- CH3Cl adsorbate on Mo(321): rev-vdW-DF2 shortest Cl–Mo bond length between adsorbate and surface 2.55 Å, max. C-H bond length (adsorbate) 1.10 Å, C–Cl bond length in the adsorbate 1.87 Å
- W(110) (clean surface), reaction HfCl4 → HfCl3* + Cl* at a full inhibitor layer of bis(dimethylamino)dimethylsilane (bound by SiMe2(NMe2)2 → SiC4H12N* + C2H6N*; 1.3 per nm²), surface cell area 1.48 nm²: optB88-vdW//r2SCAN+rVV10 (remark: not checked against measurements; the inhibitors move aside, over an unknown barrier; the top may be a constrained point on the way into the layer) transition-state energy relative to the separated reactants -0.30 eV, change in transition-state energy due to the inhibitor (inhibited − uninhibited, most favorable site on each) 2.15 eV
- OH adsorbed on amorphous HfO2 with 6.7 OH per nm², coverage 0.84 per nm², intact: r2SCAN+rVV10 (remark: one small patch, and a learned potential made the glass) Q_Bader(adsorbate), net -0.71 e, adsorption-induced change in vacuum level, ΔE_vac 0.14 eV, absolute value of the Hirshfeld magnetic moment on the adsorbate 0.00 μB
- otherwise H-saturated Ge(110), reaction SiCl4(g) → SiCl3* + Cl* (dissociative adsorption) at two bonded surface atoms (bare Ge and bare Ge), 1.36 nm² supercell: RPBE//r2SCAN+rVV10 (remark: r2SCAN+rVV10 missed its lab check on barriers) E_a (relative to the adsorbed state) 0.89 eV, transition-state energy relative to the separated reactants 1.13 eV, ΔE‡_rev 1.39 eV, maximum uphill energy along the reaction pathway, from any state to any later one 1.13 eV
- Ru(0001) (clean surface), reaction MoO2Cl2 → MoO2Cl* + Cl* at a full inhibitor layer of (dimethylamino)trimethylsilane (bound by SiMe3(NMe2) → SiC5H14N* + ½ H2; 1.9 per nm²), 1.57 nm² slab cell, gas phase at 10 Pa: transition-state theory on rev-vdW-DF2//r2SCAN+rVV10 (remark: not checked against measurements; a lower path may exist; from a constrained structure, not a true saddle; the inhibitors move aside, over an unknown barrier; the rate leaves out the wait in a deeper state, so may be far too fast; the top may be a constrained point on the way into the layer; with estimated vibrations) log10 of the site-normalised net rate (s⁻¹) at 250 °C, parallel reactions not considered 1.9, log10 of the site-normalised net rate (s⁻¹) at 400 °C, parallel reactions not considered 1.4, log10 of the site-normalised net rate (s⁻¹) at 550 °C, parallel reactions not considered 0.9
- bare C54 TiSi2(001) surface, reaction Hf(NMe2)4 → C8H23HfN4* + H* (by C-H scission; Hf(NMe2)4 = tetrakis(dimethylamido)hafnium) at a full inhibitor layer of 3-hexyne (bound by hexyne → C6H9* + H*; 2.6 per nm²), 1.57 nm² slab cell, gas phase at 10 Pa: transition-state theory on optB88-vdW//r2SCAN+rVV10 (remark: not checked against measurements; the slab has a lower form; with estimated vibrations) Arrhenius activation energy at 250 °C, relative to the adsorbed state 1.58 eV, lg(k/s⁻¹) for the reaction starting from the adsorbed state, 250 °C -7.1, lg of the reactive collision probability at the surface at 250 °C -19.2
- quartz (silicon(IV) oxide) in P3221, no. 154, O_i center, charge -2, C1 symmetry, local vibrational mode: the only one, mainly a stretch of Si-O, in a phonon gap: RPBE at r2SCAN's lattice (remark: its lab check passed, but had no case like this; may lie within the host's longitudinal optical band) harmonic frequency calculated in the 72-atom host supercell with one k-point 890 cm^-1
- bare Co(0001) versus amorphous SiO2 with 4.1 OH per nm², initial uptake of WF6 with no inhibitor, precursor at 10 Pa: transition-state theory on optB88-vdW//r2SCAN+rVV10 (no better than guessing on published processes) (remark: r2SCAN+rVV10 missed its lab check on sticking probabilities; first steps on ideal surfaces, not a film's selectivity; one patch of a glass that a learned potential made; the limits are for a further step that takes 1 s or no time; the slab has a lower form; this approach missed its lab check on selectivity; uptake on Co(0001) may be too high) log10 uptake-rate ratio, Co(0001) over SiO2, at 250 °C (lower bound) -5.3, log10 uptake-rate ratio, Co(0001) over SiO2, at 400 °C (lower bound) -6.7, log10 uptake-rate ratio, Co(0001) over SiO2, at 550 °C (lower bound) -7.6, maximum log10 ratio of uptake rates, Co(0001) over SiO2, at 250 °C (upper bound) 4.2, maximum log10 ratio of uptake rates, Co(0001) over SiO2, at 400 °C (upper bound) 3.5, maximum log10 ratio of uptake rates, Co(0001) over SiO2, at 550 °C (upper bound) 3.1
- gas-phase dissociative electron attachment e⁻ + GeMe2Et → GeMe2 + C2H5⁻: PBE0-D3(BJ)//ωB97X-D3(BJ) (remark: not checked against measurements; a structure keeps a stray imaginary mode) thermodynamic energy threshold E_thr at 0 K 2.32 eV
- gas-phase dissociative electron attachment e⁻ + ZnH(OEt) → Zn(OEt)⁻ + H: r2SCAN-D4//ωB97X-D3(BJ) (remark: not checked against measurements) thermodynamic energy threshold E_thr at 0 K 1.77 eV
- AlMo3 in Pm-3n, no. 223, disorder due to antisite defects, chemical long-range order 0.89 on a scale from 0 for random to 1 for ordered: DFT (PBEsol) closest Al···Al contact 2.71 Å, closest Al···Mo contact 2.46 Å, closest Mo···Mo contact 2.34 Å
- gas-phase reaction WOCl2 → WOCl + Cl: PBE0-D3(BJ) (remark: a ground state's spin is unsure) Δ_rH(298 K) 449.0 kJ/mol, Δ_rS(298 K, 1 bar) 132 J/(mol K)